Q: What does BEEF-vdW give for Hg substituting for Al (site 1 of 2) in GaAl3As4 (I-42m) (1 in 12)?
A: The substitutional energy is 2.2 eV.

Q: What does PET-OMat-S (machine-learned potential) give for tetragonal PtCu6 (#139)?
A: The stiffness matrix element C44 is 91.41 GPa, the Poisson's ratio (Voigt–Reuss–Hill average) is 0.357, the polycrystalline longitudinal sound velocity is 4.464 km/s, the speed of sound (shear waves, polycrystal) is 2.106 km/s and the Debye temperature from elastic wave velocities is 304.6 K.

Task: estimate the DFT (PBEsol) result for rhombohedral SrNiCu2 (#160).
Answer: electronic DOS in a window of about ±0.4 eV centered on the Fermi energy 0.518 states/eV per atom

Q: What does DFT (r2SCAN) give for a (111) slab of cubic IrPt3 (#221) (thickness t = 13.5 Å)?
A: The theoretical Eg is 0.0 eV.

Task: estimate the WC result for a (110) slab of cubic AuCu (#221) (thickness t = 6.5 Å) (remark: doubtful).
Answer: electronic DOS in a window of about ±0.2 eV centered on the Fermi energy 0.312 states/eV per atom

Q: What does N12 give for triclinic MgHg2Se2S (#1)?
A: The mean atomic volume is 27 Å³ per atom.

Task: estimate the vdW-DF-cx result for a two-dimensional crystal of monoclinic Ge2PtS2Te2 (#12) (3 monolayers).
Answer: theoretical Eg 0.4 eV

Q: What does DFT (PBEsol) give for an Al dopant on a Mg site in cubic MgTaRuIr (#216) (1 out of 8)?
A: The theoretical HOMO-LUMO energy gap ΔEHL is 0.000 eV.

Q: What does DFT (r2SCAN) give for Mn substituting for Fe in FeAl6 (Cmcm) (1 in 4)?
A: The substitutional energy is 0.0 eV.

Q: What does OFR2 give for hexagonal Ti2VC (#194) (remark: doubtful: the cell's symmetry or starting geometry may have kept it from a lower structure)?
A: The electronic DOS in a window of about ±0.4 eV centered on the Fermi energy is 1.002 states/eV per atom.

Q: What does DFT (r2SCAN) give for monoclinic Co3Ge2 (#12)?
A: The cell length a is 6.678 Å, the lattice constant b is 3.857 Å, the lattice parameter c is 4.847 Å, the D_calc is 8.567 g cm⁻³, the average nearest-neighbor distance ⟨dNN⟩ is 2.327 Å and the mean Ge–neighbor distance (8 nearest neighbors) is 2.381 Å.

Q: What does DFT (r2SCAN) give for Sb substituting for Sn (site 1 of 2) in Ba2AuSn3 (Fmmm) (1 in 12)?
A: The cell length a is 9.645 Å, the lattice constant b is 10.15 Å, the lattice parameter c is 16.59 Å, the average nearest-neighbor distance at the 3-coordinate dopant site is 2.864 Å and the per-atom volume change ΔV/V0 is 0.021 %.

Q: What does r²SCAN+D3(BJ)-ATM give for the (010) surface of InGaSe3 (Cc) (17.9 Å film)?
A: The EA is 4.5 eV.

Q: What does DFT (PBEsol) give for a (11-20) slab of rhombohedral ordered GeHf0.5Ti0.5O3 (#160) (thickness t = 11.2 Å)?
A: The γ_surf is 0.8 J/m^2.

Task: estimate the hybrid DFT (HSE06) result for a Ni dopant on an Ir site in triclinic BaIrO5 (#2) (1 out of 4) (remark: doubtful: the cells may be in different spin or electronic states, so their differences needn't come from the stated change).
Answer: electronic DOS in a window of about ±0.4 eV centered on the Fermi energy 0.007 states/eV per atom

Task: estimate the DFT (r2SCAN) result for monoclinic Cu6Zn6In (#12).
Answer: cell length a 9.748 Å, lattice constant b 8.541 Å and lattice parameter c 4.927 Å

Task: estimate the r²SCAN+rVV10 result for a (101) slab of tetragonal Y2RhAl4Ge2 (#139) (thickness t = 8.1 Å).
Answer: γ_surf 1.6 J/m^2

Task: estimate the hybrid DFT (HSE06) result for the (001) surface of Tl2HgBr4 (C2/m) (22.2 Å film).
Answer: theoretical Eg 3.0 eV

Task: estimate the optB88-vdW result for Pt substituting for Co in LaCoIr (Imma) (12.5% Pt).
Answer: electronic DOS in a window of about ±0.4 eV centered on the Fermi energy 1.056 states/eV per atom

Task: estimate the optPBE-vdW result for a Br dopant on a Te site (site 1 of 2) in trigonal ordered ZnS0.5Se0.25Te0.25 (#156) (1 out of 8) (remark: doubtful: it includes the strain energy of another functional's geometry).
Answer: substitutional energy 0.0 eV

Q: What does hybrid DFT (HSE06) give for a Ga dopant on a Ge site in tetragonal MgAg2GeS4 (#82) (1 out of 5) (remark: doubtful: it includes the strain energy of another functional's geometry)?
A: The substitutional energy is 0.5 eV.

Task: estimate the SCAN result for VS (Pnma).
Answer: electronic DOS in a window of about ±0.4 eV centered on the Fermi energy 0.820 states/eV per atom

Task: estimate the DFT (r2SCAN) result for a S dopant on a C site in MAX-phase V2GaC (1 out of 8).
Answer: cell length a 2.962 Å, lattice parameter c 12.76 Å, average nearest-neighbor distance at the 6-coordinate dopant site 2.163 Å and per-atom volume change ΔV/V0 2.898 %

Q: What does optB88-vdW give for tetragonal Hg2PoTe (#123)?
A: The electronic DOS in a window of about ±0.4 eV centered on the Fermi energy is 0.578 states/eV per atom.